According to r2SCAN, Mg<sub>2</sub>MnGa<sub>3</sub> (#63) has a formation energy of -0.2 eV atom⁻¹. According to HSE06, Sr<sub>5</sub>Ta<sub>4</sub>O<sub>15</sub> (#164) has a formation energy of -3.1 eV atom⁻¹. At the r2SCAN+rVV10 level, InSi<sub>3</sub>Bi (#11) shows a formation energy of 0.4 eV atom⁻¹. According to r2SCAN, Ag<sub>24</sub>RuP<sub>23</sub>S<sub>24</sub> (#8) has a formation energy of -0.1 eV atom⁻¹. At the r2SCAN level, HfCoZn (#63) shows a formation energy of -0.3 eV atom⁻¹. At the r2SCAN+rVV10 level, Ba<sub>8</sub>V<sub>2</sub>ON<sub>8</sub> (#2) (no spin) shows a formation energy of -1.3 eV atom⁻¹. At the r2SCAN level, pyrochlore Gd<sub>2</sub>Mo<sub>2</sub>O<sub>7</sub> shows a formation energy of -2.9 eV atom⁻¹. According to r2SCANh, Ca8Mn15CoSb16 (Cm) has a formation energy of -0.7 eV atom⁻¹. According to r2SCAN, Th(SeO3)(SeO4) (P21/c) has a formation energy of -1.8 eV atom⁻¹. At the r2SCAN+D4 level, Bi<sub>2</sub>GeO<sub>5</sub> (#36) shows a formation energy of -1.6 eV atom⁻¹. According to r2SCAN, Ti<sub>3</sub>NiSi<sub>3</sub> (#12) has a formation energy of -0.8 eV atom⁻¹. According to r2SCAN+rVV10, USbSe<sub>4</sub> (#12) has a formation energy of -0.8 eV atom⁻¹. According to r2SCAN, Pd5GaAl2 (I4/mmm) has a formation energy of -0.7 eV atom⁻¹. At the r2SCAN+rVV10 level, InTeSe (#14) shows a formation energy of -0.4 eV atom⁻¹. At the r2SCAN level, Zr<sub>3</sub>PdGa<sub>3</sub> (#12) shows a formation energy of -0.7 eV atom⁻¹. At the r2SCAN+rVV10 level, V<sub>3</sub>C<sub>2</sub> (#63) shows a formation energy of -0.6 eV atom⁻¹.